Simulation summary

crystal, case, theory, remark, result
a-InGaZnO4 at a low density of 5.24 g/cm³, "O atom (bonded to 1 In, 1 Ga and 2 Zn; 2.69 Å from the defect) at an O vacancy holding one H (charge -1; as H on metal; the missing O was bonded to 2 In and 1 Ga; nearest metals In at 1.6 Å, In at 2.0 Å, In at 2.9 Å, In at 3.5 Å and Ga at 3.5 Å)", HSE06 on r2SCAN geometries, "such values missed their lab check; a learned potential made the glass; metals trap two of the electrons, and in HSE06 such forms are almost never as stable as charge +1", ¹⁷O quadrupole coupling constant (C_Q) -1.52 MHz
amorphous InZnO_x (In/Zn = 2/1), "O atom (bonded to 2 In and 2 Zn; 3.67 Å from the defect) at interstitial H (charge -1; as H on metal; nearest metals Zn at 1.6 Å, In at 2.1 Å, In at 3.1 Å, In at 3.6 Å and Zn at 3.6 Å)", r2SCAN, such values missed their lab check; a learned potential made the glass; usually not the lowest form at this charge, ¹⁷O quadrupole coupling constant (C_Q) 2.69 MHz; quadrupolar asymmetry parameter ηQ 0.66
amorphous InZnO_x (In/Zn = 1/1), "O atom (bonded to 4 Zn; 2.96 Å from the defect) at an O vacancy (charge 0; the missing O was bonded to 2 In and 1 Zn; nearest metals In at 1.7 Å, Zn at 1.7 Å, In at 1.8 Å, Zn at 3.4 Å and Zn at 3.5 Å)", HSE06 on r2SCAN geometries, such values missed their lab check; a learned potential made the glass, ¹⁷O quadrupole coupling constant (C_Q) -1.14 MHz
amorphous In-Ga-Zn-O (In:Ga:Zn = 1:3:2), "O atom (bonded to 2 Ga and 1 Zn; 3.03 Å from the defect) at interstitial H (charge +1; as a hydroxyl; nearest metals Ga at 2.5 Å, In at 2.6 Å, Zn at 2.7 Å, Ga at 2.9 Å and Ga at 3.3 Å)", HSE06 on r2SCAN geometries, such values missed their lab check; a learned potential made the glass, ¹⁷O quadrupole coupling constant (C_Q) 4.72 MHz
amorphous In-Ga-Zn oxide (In:Ga:Zn = 2:1:1), "O atom (bonded to 3 In and 1 Ga; 2.96 Å from the defect) at an O vacancy holding two H (charge +2; as one H on metal and a hydroxyl; the missing O was bonded to 3 In and 1 Zn; nearest metals Zn at 1.8 Å, In at 2.1 Å, In at 2.4 Å, In at 2.4 Å and Ga at 3.8 Å)", HSE06 on r2SCAN geometries, such values missed their lab check; a learned potential made the glass, ¹⁷O quadrupole coupling constant (C_Q) -2.45 MHz
amorphous In-Ga-Zn-O (In:Ga:Zn = 1:1:4), "O atom (bonded to 1 Ga and 3 Zn; to 1 In, 1 Ga and 2 Zn without the defect; 3.07 Å from the defect) at interstitial H (charge -1; as a hydroxyl; nearest metals Zn at 2.2 Å, Zn at 2.3 Å, In at 2.5 Å, Zn at 2.7 Å and Zn at 2.9 Å)", LAK on r2SCAN geometries, "such values missed their lab check; a learned potential made the glass; metals trap two of the electrons, and in HSE06 such forms are almost never as stable as charge +1; includes a lasting rearrangement of the glass; the sign means little, as η is near 1", ¹⁷O quadrupole coupling constant (C_Q) -2.68 MHz
amorphous In-Ga-Zn oxide (In:Ga:Zn = 1:3:6), "O atom (bonded to 2 Ga and 1 Zn; to 3 Ga and 1 Zn without the defect; 3.55 Å from the defect) at an O vacancy (charge +2; the missing O was bonded to 1 Ga and 2 Zn; nearest metals Ga at 1.8 Å, Zn at 2.6 Å, Zn at 3.0 Å, Zn at 3.3 Å and Zn at 3.5 Å)", LAK on r2SCAN geometries, such values missed their lab check; a learned potential made the glass; includes a lasting rearrangement of the glass, ¹⁷O quadrupole coupling constant (C_Q) 3.03 MHz
amorphous form of In2O3, "O atom (bonded to 4 In; 3.55 Å from the defect) at an O vacancy holding one H (charge +1; as H on metal; the missing O was bonded to 3 In; nearest metals In at 2.0 Å, In at 2.2 Å, In at 2.5 Å, In at 3.2 Å and In at 3.7 Å)", HSE06 on r2SCAN geometries, such values missed their lab check; a learned potential made the glass, ¹⁷O quadrupole coupling constant (C_Q) 2.56 MHz
amorphous In-Ga-Zn-O (In:Ga:Zn = 5:1:3), "O atom (bonded to 4 In; to 3 In without the defect; 3.94 Å from the defect) at an O vacancy (charge 0; the missing O was bonded to 3 In and 1 Zn; nearest metals In at 1.7 Å, In at 1.9 Å, Zn at 2.2 Å, In at 2.7 Å and In at 3.5 Å)", HSE06 on r2SCAN geometries, such values missed their lab check; a learned potential made the glass, ¹⁷O quadrupole coupling constant (C_Q) 3.40 MHz
amorphous In-Ga-Zn oxide (In:Ga:Zn = 3:1:1), "O atom (bonded to 4 In; 2.85 Å from the defect) at an O vacancy holding one H (charge +1; as H on metal; the missing O was bonded to 3 In; nearest metals In at 2.0 Å, In at 2.1 Å, In at 2.2 Å, In at 3.2 Å and Ga at 3.6 Å)", r2SCAN, such values missed their lab check; a learned potential made the glass, ¹⁷O quadrupole coupling constant (C_Q) 2.18 MHz; quadrupolar asymmetry parameter ηQ 0.59
amorphous form of Ga2O3, "O atom (bonded to 4 Ga at 1.94 to 2.04 Å), defect-free, quenched sample 4", r2SCAN, such values missed their lab check; a learned potential made the glass, ¹⁷O quadrupole coupling constant (C_Q) 2.41 MHz; quadrupolar asymmetry parameter ηQ 0.80
amorphous In-Ga-Zn oxide (In:Ga:Zn = 2:1:2), "O atom (bonded to 1 In, 1 Ga and 1 Zn; 2.68 Å from the defect) at interstitial H (charge -1; as H on metal; nearest metals In at 1.8 Å, In at 2.0 Å, In at 3.0 Å, Ga at 3.0 Å and Zn at 3.2 Å)", HSE06 on r2SCAN geometries, such values missed their lab check; a learned potential made the glass; usually not the lowest form at this charge, ¹⁷O quadrupole coupling constant (C_Q) -5.76 MHz
amorphous In-Ga-Zn-O (In:Ga:Zn = 4:2:3), "O atom (bonded to 2 In and 2 Zn; 2.67 Å from the defect) at an O vacancy holding one H (charge -1; as H on metal; the missing O was bonded to 2 In and 2 Zn; nearest metals In at 2.1 Å, Zn at 2.2 Å, Zn at 2.3 Å, In at 2.4 Å and In at 2.8 Å)", LAK on r2SCAN geometries, "such values missed their lab check; a learned potential made the glass; it may ionize in a larger cell; metals trap two of the electrons, and in HSE06 such forms are almost never as stable as charge +1", ¹⁷O quadrupole coupling constant (C_Q) 2.68 MHz
amorphous In-Ga-Zn oxide (In:Ga:Zn = 1:1:2), "O atom (bonded to 2 In and 1 Ga; 2.68 Å from the defect) at an O vacancy holding one H (charge -1; as H on metal; the missing O was bonded to 1 In, 1 Ga and 2 Zn; nearest metals Zn at 2.1 Å, In at 2.3 Å, Zn at 2.3 Å, Ga at 2.5 Å and Ga at 3.4 Å)", r2SCAN, "such values missed their lab check; a learned potential made the glass; metals trap two of the electrons, and in HSE06 such forms are almost never as stable as charge +1; includes a lasting rearrangement of the glass", ¹⁷O quadrupole coupling constant (C_Q) -5.18 MHz; quadrupolar asymmetry parameter ηQ 0.49
amorphous In-Ga-Zn-O (In:Ga:Zn = 2:2:1), "O atom (bonded to 2 In and 1 Ga at 1.89 to 2.09 Å), defect-free, quenched sample 2", LAK on r2SCAN geometries, such values missed their lab check; a learned potential made the glass, ¹⁷O quadrupole coupling constant (C_Q) 5.63 MHz
amorphous GaZnO_x (Ga/Zn = 1/2), "O atom (bonded to 2 Ga and 2 Zn; 3.55 Å from the defect) at an O vacancy (charge 0; the missing O was bonded to 1 Ga and 3 Zn; nearest metals Zn at 1.5 Å, Ga at 1.7 Å, Zn at 2.0 Å, Zn at 3.1 Å and Zn at 3.2 Å)", HSE06 on r2SCAN geometries, such values missed their lab check; a learned potential made the glass, ¹⁷O quadrupole coupling constant (C_Q) 2.52 MHz
amorphous In-Ga-Zn-O (In:Ga:Zn = 4:1:1), "O atom (bonded to 2 In and 2 Zn; 2.91 Å from the defect) at interstitial H (charge -1; as a hydroxyl; nearest metals Zn at 2.3 Å, Ga at 2.5 Å, In at 2.5 Å, Zn at 2.7 Å and Ga at 2.8 Å)", LAK on r2SCAN geometries, "such values missed their lab check; a learned potential made the glass; it may ionize in a larger cell; metals trap two of the electrons, and in HSE06 such forms are almost never as stable as charge +1; the sign means little, as η is near 1", ¹⁷O quadrupole coupling constant (C_Q) -1.79 MHz
amorphous In-Ga-Zn oxide (In:Ga:Zn = 1:2:1), "O atom (bonded to 1 In and 2 Zn; 3.04 Å from the defect) at an O vacancy (charge +2; the missing O was bonded to 1 Ga and 3 Zn; nearest metals Zn at 2.2 Å, Zn at 2.4 Å, Ga at 2.7 Å, Zn at 2.9 Å and In at 3.5 Å)", LAK on r2SCAN geometries, such values missed their lab check; a learned potential made the glass, ¹⁷O quadrupole coupling constant (C_Q) 4.14 MHz
amorphous In-Ga-Zn oxide (In:Ga:Zn = 3:1:2), "O atom (bonded to 2 In and 1 Zn at 1.95 to 2.06 Å), defect-free, quenched sample 7", LAK on r2SCAN geometries, such values missed their lab check; a learned potential made the glass, ¹⁷O quadrupole coupling constant (C_Q) 4.68 MHz